Simulation summary

We ran DFT-LDA on CsAgMgSe2 (space group P-4m2) and found that its cell volume per atom is 29.1 Å³/atom.
We ran DFT (PBEsol) on ZnCdAsCl (space group R3m, rhombohedral) (at p = 1.5 GPa) and found that its length of lattice vector a is 4.096 Å, its unit-cell edge length c is 20.06 Å, its density is 4.923 g/cm³, its average distance from each atom to its closest neighbor is 2.479 Å, its shortest center-to-vertex distance in the As coordination polyhedron is 2.368 Å and its longest As–X distance (X = first-shell neighbor) is 2.511 Å.
We ran DFT (PBEsol) on LiAgClBr (space group P4/mmm) (-2.4% biaxial strain in the (100) plane) and found that its cell volume per atom is 20.0 Å³/atom.
We ran DFT (PBEsol) on HfSi7C8 (space group Pm, monoclinic) and found that its softest optical mode frequency at q = 0 (negative if unstable) is 90.59 cm⁻¹, its direction-averaged optical dielectric constant is 8.610 and its static refractive index n(0) averaged over directions is 2.934.
When MoHfS4 (space group P-6m2, hexagonal) (-1.5% (0001) biaxial strain) is calculated with LDA+SOC, the calculated energy gap is 0.00 eV.
When La2ZnO4 (space group I4/mmm, tetragonal) ([110], [001] shear strain component = +1.12%) is calculated with DFT (PBEsol), the average distance from each atom to its closest neighbor is 2.134 Å, the shortest center-to-vertex distance in the La coordination polyhedron is 2.275 Å and the longest La–X distance (X = first-shell neighbor) is 2.275 Å.
When PbSiP2 (space group R3m, rhombohedral) is calculated with DFT (PBE) (remark: doubtful: it includes the strain energy of another functional's geometry), the formation energy from the elements is 0.04 eV per atom.
When ZrHfSi2O8 (space group Pmmm, orthorhombic) is calculated with MACE-MPA-0 (machine-learned potential), the cell volume per atom is 10.7 Å³/atom.
We ran DFT (PBEsol) on ZrNbCN (space group P4/mmm) (+3.6% biaxial strain in the (001) plane) and found that its cell volume per atom is 12.1 Å³/atom.
When Al2IrMn (space group P4/mmm, tetragonal) is calculated with r2SCAN meta-GGA, the electronic density of states near the Fermi level (within about 0.2 eV) is 0.475 states/eV per atom, the mean Fermi velocity ⟨v_F⟩ is 5.079 10⁵ m/s, the spin polarization P close to the Fermi level is -19.39 % and the largest atomic spin magnetic moment is 2.812 μB.
When cubic magnesium germanide (at p = 0.5 GPa) is calculated with r²SCAN+rVV10, the cell volume per atom is 21.1 Å³/atom.
We ran r²SCAN+D4 on RbAu4Tl6 (space group P-6m2) (remark: doubtful: it includes the strain energy of another functional's geometry) and found that its formation energy from the elements is -0.12 eV per atom.